Crystal & Symmetry & Theory & Energy of formation [eV per atom] \\
\hline
Ga$_{2}$RuMgSc$_{4}$ & R-3m, rhombohedral & DFT (r2SCAN) & -0.5 \\
Ca4Ag5Ge3 & Cm & DFT (r2SCAN) & -0.5 \\
KMgFeP$_{2}$O$_{8}$ & P2$_{1}$/c, monoclinic & r²SCAN+U & -2.6 \\
Rb4CeSc3Te8 & R-3m & r²SCAN+rVV10 & -1.5 \\
Mo$_{2}$NbTi & Fm-3m, cubic & DFT (r2SCAN) & -0.1 \\
Sn$_{2}$InBiTe$_{5}$ & Cmc2$_{1}$, orthorhombic & r²SCAN+rVV10 & -0.3 \\
C6H2Cl3NO2 & P-1 & r²SCAN+rVV10 & -0.1 \\
Al$_{5}$Pt$_{3}$La & Pnma, orthorhombic & DFT (r2SCAN) & -1.1 \\
AgCuMg & P4/nmm, tetragonal & DFT (r2SCAN) & -0.1 \\
NiYSiN & P4/nmm, tetragonal & DFT (r2SCAN) & -1.2 \\
Pu$_{2}$YNa$_{3}$Se$_{6}$ & C2/m, monoclinic & r²SCAN+rVV10 & -1.8 \\
InRhTi & P4/mmm, tetragonal & DFT (r2SCAN) & -0.6 \\